Computed values

At the r2SCAN+rVV10 level, a substrate-free HfO<sub>2</sub> film with a thickness of 8 cation layers, cut parallel to the (110) plane of the polar Pca21 crystal (polar axis: c, biaxial strain: +3%, adsorbates: none) (remark: not checked against measurements) shows a relative polar displacement (film center/bulk, along P<sub>bulk</sub>) of 96 %, a magnitude of the in-plane cation off-centering relative to the anions at the slab center of 0.244 Å and a magnitude of the cation off-centring relative to the anions, perpendicular to the surface, at the centre of the film of 0.000 Å.
According to r2SCAN+rVV10, a substrate-free Hf<sub>0.5</sub>Zr<sub>0.5</sub>O<sub>2</sub> film with a thickness of 4 cation layers, cut parallel to the (001) plane of the polar Pca21 crystal (polarization along c, alternating Hf and Zr planes, 1 F⁻ adsorbed on the positive surface and as many O replaced by F on the negative surface per 26 Å² cell) (remark: not checked against measurements) has a relative polar displacement (film center/bulk, along P<sub>bulk</sub>) of 112 %, a magnitude of the in-plane cation off-centering relative to the anions at the slab center of 0.032 Å and a u<sub>cation</sub> − u<sub>anion</sub> at the slab center, projected on the normal pointing to the positive face of 0.325 Å.
According to r2SCAN+rVV10, a free-standing (111) film of 4 cation layers cut from polar orthorhombic (Pca21) ZrO2 (polar axis c, with 1 × (F⁻ added on the positive face and O replaced by F on the negative face) per 46 Å² cell) (remark: not checked against measurements) has a relative polar displacement (film center/bulk, along P<sub>bulk</sub>) of 103 %, a magnitude of the in-plane cation off-centering relative to the anions at the slab center of 0.232 Å and a u<sub>cation</sub> − u<sub>anion</sub> at the slab center, projected on the normal pointing to the positive face of 0.187 Å.